Within r2SCAN meta-GGA, the (0001) surface of KZr2O3 (P63/mmc) is found to have a work function of 2.75 eV.
Within r2SCAN+rVV10, BaHI (P4/nmm, No. 129) is found to have a hole self-trapping energy of 0.30 eV and a depth of the self-trapped hole's level of 2.81 eV.